DFT results

GFN1-xTB (tight binding) gives a Cl atom occupying a S lattice site (next to 3 Mo) in MoTiS2Se2 (P3m1) (1 out of 8) (remark: doubtful: it relaxed to a cell whose proportions differ from the given one's by over 8%) an electronic DOS in a window of about ±0.4 eV centered on the Fermi energy of 0.356 states/eV per atom. r2SCAN+rVV10 gives Pb2RbAsBr2 (P-6m2) (remark: without LO-TO splitting) a highest-frequency Γ mode without LO–TO splitting of 150 cm-1. PW91 gives the (11-20) surface of Pb3Ge2Si (P3m1) (6.8 Å film) an electronic DOS in a window of about ±0.2 eV centered on the Fermi energy of 0.402 states/eV per atom. r²SCAN gives a neutral vacancy on the Se sublattice (site 2 of 3) in Nb2SSe3 (P-6m2) (cell size N_atoms = 36) (remark: doubtful) an electronic DOS in a window of about ±0.4 eV centered on the Fermi energy of 0.659 states/eV per atom. PBEsol predicts that the CrAs (0 1 0) surface (Pnma) (7.2 Å thick layer) has an electronic DOS in a window of about ±0.4 eV centered on the Fermi energy of 0.673 states/eV per atom, a spin polarization around the Fermi energy of 42.72 % and a largest single-site spin moment (m_max) of 2.752 μB. r²SCAN gives the pyrite-type OsS2 (0 0 1) surface (Pa-3) (8.4 Å thick layer) an ionization energy of 5.0 eV. PBEsol predicts that the Ni3S2 (0001) surface (R32) (14.0 Å thick layer) has an avg. NN distance rNN of 2.199 Å, a distance between the top and bottom atomic planes of the slab of 12.90 Å and a minimum atomic pair distance r_min of 2.150 Å. PBEsol gives a neutral vacancy on the Ba sublattice in SrBaPI (R3m) (cell size N_atoms = 28) a total spin moment ms of the cell of 2 μB and a largest single-site spin moment (m_max) of 0.168 μB. HSE03 gives the Tl3Br2I (11-20) surface (P-6m2) (9.1 Å thick layer) an ionization energy of 5.5 eV. vdW-DF predicts that the VPb2YO6 (0 1 0) surface (Amm2) (9.3 Å thick layer) has an ionization energy of 6.0 eV. optB88-vdW predicts that a sheet of PbSe (Cmcm) (2 ML) (remark: doubtful: the k-points may have missed a band edge, or a crossing of bands) has a conduction-band effective mass of 0.16 mₑ. PBE+D3(BJ) predicts that an As atom occupying a S lattice site in orthorhombic SiS2 (Ibam) (1 out of 24) has an a of 5.294 Å, a lattice constant b of 9.708 Å, a c lattice constant of 5.536 Å, a ⟨d⟩ from the doped site to its 2 NNs of 2.355 Å and a relative change in volume per atom of 0.172 %. MACE-MPA-0+D3(BJ) (machine-learned potential) gives TiZrBa2O6 (P4/mmm) a volume per atom of 14 Å3/atom. PBE predicts that AlCdZr4C2 (P-6m2) (-0.75% biaxial strain in the (0001) plane) has an electronic DOS in a window of about ±0.4 eV centered on the Fermi energy of 0.548 states/eV per atom. PBE predicts that the (10-10) surface of hcp Zn (P63/mmc) (11.5 Å film) has a work function of 4.2 eV. As measured, Zn (hcp, P63/mmc) has a work function of 4.3 eV. r²SCAN predicts that a neutral Ge-on-Zr antisite (8-fold site) in Zr3GeO8 (I-42m) (cell size N_atoms = 24) has a mean radial displacement of the defect's first coordination shell (positive outward) of -0.056 Å and a largest displacement of a host atom of 0.160 Å. MACE-MPA-0 (machine-learned potential) predicts that Co3Fe (C2/c) has a ΔHf of 0.0 eV/atom. PBEsol predicts that the TiGeSi (0 0 1) surface (C2/c) (4.3 Å thick layer) has an avg. NN distance rNN of 2.513 Å, a distance between the top and bottom atomic planes of the slab of 2.413 Å and a minimum atomic pair distance r_min of 2.407 Å. BLYP gives the GeSiCSn (11-20) surface (R3m) (7.5 Å thick layer) an ionization energy of 4.1 eV. PBEsol predicts that the AlSb (1 0 0) surface (Cmcm) (5.5 Å thick layer) has a work function of 4.8 eV. When AlSb (zincblende, F-43m) is measured, the work function is 4.86 eV. PET-OMat-S (machine-learned potential) predicts that the hcp Ge (0001) surface (12.5 Å thick layer) has a surface energy γ of 0.4 J m-2. Experimentally, Ge (Fd-3m) has a surface energy of 1.06 J/m² ({111} implied). PBEsol predicts that a neutral vacancy on the In sublattice in In3AlP4 (P-43m) (32-site supercell, all Δμ = 0 relative to the elemental phases) has a formation energy E_f of 4.4 eV. r²SCAN gives the S-Al2CuMg (0 1 0) surface (9.2 Å thick layer) a theoretical electronic band gap of 0.0 eV. rSCAN predicts that ReBa2GeO6 (P-3m1) has a total magnetic moment per atom of 0.3 Bohr magnetons per atom.